PBEsol run on anatase-type TiO2 containing 1 interstitial Li and 1 Ti-site Y for every 8 formula units, stress-free, lowest-energy arrangement identified (remark: the same calculation in r2SCAN+rVV10 missed its lab check; these methods wrongly put other TiO2 phases below rutile) finished: ΔE_tot w.r.t. the rutile-type phase = -73.0 meV per formula unit